Computed values

revPBE predicts that Ga3ScO6 in #146 has a computed band gap of 2.84 eV.
HSE03 predicts that a sheet of Hf3ZrSSe7 has a computed band gap of 0.95 eV.
GW (G₀W₀@PBEsol) gives gallium niobate in #115 a computed band gap of 3.69 eV.
HSE06@PBE gives CdZnS2 in P-4m2 (+1.5% biaxial strain in the (001) plane) a computed band gap of 2.52 eV.
GFN1-xTB (tight binding) predicts that W2SSe3 in Pmn21 (+5.4% shear strain between [100] and [010]) has a computed band gap of 1.43 eV.
HSEsol predicts that TiSn2S3Se3 in #156 (remark: doubtful: the step to a band edge, which was taken from another method's bands, may not hold here) has a computed band gap of 0.86 eV.
DFT (PBE) gives a 2D form of Hf4S3Te3Se2 (-1% biaxial strain in its plane) a computed band gap of 0.00 eV.
HSEsol gives Sr2HfZrO6 in P4/mmm a computed band gap of 4.90 eV.